| formula | space group | theory | remark | net spin moment [μ_B/atom] |
|---|---|---|---|---|
| ZnTa2O6 | P-31m | r2SCAN | - | 0.00 |
| calcium lanthanum silicide CaLaSi2 | Pmmn, No. 59 | r2SCAN | the magnetic order is undecided | 0.13 |
| N6NaPSi2Sr2 | P21/c, No. 14 | PBEsol | - | 0.00 |
| layered perovskite KLaO4Ti | - | HSE06 | - | 0.00 |